r²SCAN+rVV10 run on C4H8Br4O2Sn [Pbcn] finished: C 2p PDOS per atom integrated over occupied states = 2.8, C 2p-band center vs. VBM (occupied states) = -5.17 eV, O 2p PDOS per atom integrated over occupied states = 4.5, O 2p-band center vs. VBM (occupied states) = -4.60 eV, Br 4p PDOS per atom integrated over occupied states = 5.4, Br 4p-band center vs. VBM (occupied states) = -1.03 eV
r²SCAN run on CaAg8Zn4 [I4/mmm] finished: ⟨V_Bader⟩(Ca) = 14.2 Å3, ⟨V_Bader⟩(Ag) = 19.4 Å3, ⟨V_Bader⟩(Zn) = 14.2 Å3
r²SCAN+U shifted to the HSE06 gap run on MgFeGe2O6 [P2_1/c] finished: refractive index in the long-wavelength limit = 1.83, electronic part of the relative permittivity (ε_el) = 3.34, real refractive index (589 nm) = 1.87, Δn(λ → ∞) = 0.027, birefringence (λ = 589 nm) = 0.032, direct absorption onset at α = 1 μm⁻¹ = 3.81 eV
r²SCAN+rVV10 run on FeAuSb6 [C2/m] finished: magnetization = 0.038 T, electron spin polarisation at ε_F = 33 %
r²SCAN+rVV10 run on Rb2TcBr2Cl4 [I4/mmm] finished: average electron effective mass = 3.40 m₀
HSE06 run on C16H12CuN4O4 [C2/c] finished: maximum absolute local magnetic moment on Cu (atomic-sphere integration) = 0.75 μ_B
r²SCAN run on VCoNiAl [F-43m] finished: color coordinate L* = 79, CIE 1976 a* coordinate = -4, b* = 4, CIELAB chroma = 6
r²SCAN run on TaV2Mo [P4/mmm] finished: net magnetic moment μ = 0.00 μ_B/atom
r²SCAN run on Pd2ScO4 [I41/a] finished: volume per atom = 10.8 Å^3/atom
r²SCAN run on Sc6Zn2CO [Fm-3m] finished: ΔE_f = -1.06 eV atom⁻¹
r²SCAN+U+rVV10 shifted to the HSE06 gap run on Na2Cr3Cl8 [C2/m] finished: refractive index in the long-wavelength limit = 1.72, electronic part of the relative permittivity (ε_el) = 2.95, real refractive index (589 nm) = 1.74, Δn(λ → ∞) = 0.067, birefringence (λ = 589 nm) = 0.072, reciprocal dispersive power = 39
r²SCAN run on K2Ag(CO3)2 [C2/m] finished: single-crystal elastic constant C44 = 16.6 GPa, single-crystal elastic constant C55 = 13.0 GPa, single-crystal elastic constant C66 = 5.7 GPa, single-crystal elastic constant C15 = 3.6 GPa, single-crystal elastic constant C25 = 2.5 GPa, single-crystal elastic constant C35 = 3.3 GPa
r²SCAN run on AgPd5Se8 [F-43m] finished: modulus of rigidity = 16.3 GPa, E = 46.0 GPa, transverse contraction ratio = 0.41, ρ_calc = 7.00 g/cm³, bulk modulus (K) = 86.3 GPa, A_U = 0.66
r²SCAN run on ZrTi2Pd4As4 [Pm] finished: single-crystal elastic constant C46 = -0.3 GPa
r²SCAN+U run on SrZnCo2F8 [P2/m] finished: ΔE_hull = 75 meV atom⁻¹, ρ_calc = 4.42 g/cm³
r²SCAN+rVV10 run on RbHgSbSe3 [P2_1/c] finished: average net Bader charge per Rb atom = 0.82 e, average net Bader charge per Hg atom = 0.33 e, average net Bader charge per Sb atom = 1.01 e, average net Bader charge per Se atom = -0.72 e
r²SCAN run on BiScIrO6 [P-31c] finished: Ir 5d PDOS per atom integrated over occupied states = 6.1, Ir 5d-band center vs. VBM (occupied states) = -5.31 eV, O 2p PDOS per atom integrated over occupied states = 4.9, O 2p-band center vs. VBM (occupied states) = -3.51 eV
r²SCAN run on PrPt5 [P6/mmm] finished: (ρλ)_max (worst transport axis) = 14.3 ×10⁻¹⁶ Ω m²
r²SCAN run on SrFeCoP2 [I-4m2] finished: imaginary part of the dielectric constant due to interband transitions at 3 eV = 6.8, imaginary part of the dielectric constant due to interband transitions at 5 eV = 8.2
r²SCAN run on La3Rh7Sb4 [C2/m] finished: imaginary part of the dielectric constant due to interband transitions at 0.5 eV = 64, imaginary part of the dielectric constant due to interband transitions at 0.75 eV = 41, imaginary part of the dielectric constant due to interband transitions at 1 eV = 39, imaginary part of the dielectric constant due to interband transitions at 1.25 eV = 28, imaginary part of the dielectric constant due to interband transitions at 1.5 eV = 24, imaginary part of the dielectric constant due to interband transitions at 2 eV = 19
r²SCAN run on Fe2CoAl4 [I4/mmm] finished: NN Co–Al separation = 2.49 angstrom, NN Fe–Al separation = 2.49 angstrom
r²SCAN run on SrNiCu [P-6m2] finished: bare plasma frequency ω_pl = 4.35 eV, √⟨v_F²⟩ = 5.44 ×10⁵ m/s, ρλ = 14.4 ×10⁻¹⁶ Ω m², plasma frequency along the direction where it is lowest = 3.36 eV, largest principal plasma frequency = 4.77 eV, ρ_0λ along the best axis = 11.3 ×10⁻¹⁶ Ω m²
r²SCAN+rVV10 run on MgHgBr2 [R-3m] finished: splitting of the top two valence bands = 2.85 eV
r²SCAN+rVV10 shifted to the HSE06 gap run on Sr2SiSe2S2 [P2_1/m] finished: b-axis refractive index at 589 nm = 2.29, index of refraction at 589 nm approximately perpendicular to the bc-plane = 2.32, n(589 nm) at 4° from c = 2.39
HSE06 run on TiSn2V3(PO4)6 [P1] finished: theoretical lowest direct bandgap = 1.88 eV, theoretical E_g (with SOC) = 1.86 eV
r²SCAN run on K2GeCl4F2 [C2/m] finished: Ge quadrupolar coupling magnitude = 23.6 MHz, frequency of the uppermost Ge NQR line = 3.93 MHz, V_zz(Cl) = 17.1 ×10²¹ V/m², EFG asymmetry (Cl) = 0.01, Cl quadrupolar coupling magnitude = 33.8 MHz, frequency of the uppermost Cl NQR line = 16.9 MHz
r²SCAN run on Rb3ErNb2O8 [P-3m1] finished: average electron effective mass = 1.10 m₀
r²SCAN run on Ca2RhPd [P4/mmm] finished: NN Ca–Rh separation = 2.96 angstrom, NN Ca–Pd separation = 3.01 angstrom
r²SCAN run on Pd2ZrGa [Pmmn] finished: color coordinate L* = 77, CIE 1976 a* coordinate = 1, b* = 3, CIELAB chroma = 3
r²SCAN+rVV10 shifted to the HSE06 gap run on C14H13AgF6N5P [P-1] finished: refractive index in the long-wavelength limit = 1.78, electronic part of the relative permittivity (ε_el) = 3.16, real refractive index (589 nm) = 1.86, Δn(λ → ∞) = 0.520, birefringence (λ = 589 nm) = 0.654, reciprocal dispersive power = 11
r²SCAN run on AuSbSe [Pm] finished: Au-5d N(E_F) per eV per Au atom = 0.11, Sb-5s N(E_F) per eV per Sb atom = 0.036, Sb-5p N(E_F) per eV per Sb atom = 0.43, Se-4p N(E_F) per eV per Se atom = 0.24
r²SCAN+U+rVV10 run on InCrF6 [C2/m] finished: average electron effective mass = 2.00 m₀